interstitial Zn near the interface of amorphous SiO2 on amorphous InGaZnO4 (model 2), 0.7 Å into the amorphous SiO2 from interface 1, bonded to 4 O at charge +2, bonded to 4 O at charge 0 / hybrid DFT (HSE06) (remark: one site in one model; one charge is only metastable; includes a wider rearrangement of the stack; not converged with the cell's size; this method missed its lab check; includes rebonding) / vertical level above valence band of amorphous InGaZnO4 (charge +1 to +2) 1.14 eV / relaxation energy after the vertical transition (charge +1 to +2) 1.61 eV / mass-weighted displacement ΔQ between the charge states (+2/+1) 27.4 amu^½ Å
Mg on Al's site near the interface of amorphous Al2O3 on amorphous InGaZnO4, 0.5 Å into the amorphous Al2O3 from interface 2, at a site bonded to 4 O / hybrid DFT (HSE06) (remark: one site in one model; a metastable level; not converged with the cell's size; this method missed its lab check; includes rebonding) / vertical level above valence band of amorphous InGaZnO4 (charge 0 to -1) 3.10 eV / relaxation energy after the vertical transition (charge 0 to -1) 1.94 eV / mass-weighted displacement ΔQ between the charge states (0/-1) 13.3 amu^½ Å
O interstitial near the amorphous HfO2/amorphous InGaZnO4 interface, 3.2 Å into the amorphous HfO2 from interface 2, bonded to 1 Hf + 1 O at charge +2, bonded to 1 Ga + 2 In + 1 Zn at charge -2 / hybrid DFT (HSE06) (remark: one site in one model; a metastable level; the glass itself may hold the carrier; the defect moves or rebonds away from this site; its depth differs with its charge; this method missed its lab check; includes rebonding) / vertical level above valence band of amorphous InGaZnO4 (charge +1 to 0) 2.92 eV / relaxation energy after the vertical transition (charge +1 to 0) 2.37 eV / mass-weighted displacement ΔQ between the charge states (+1/0) 18.6 amu^½ Å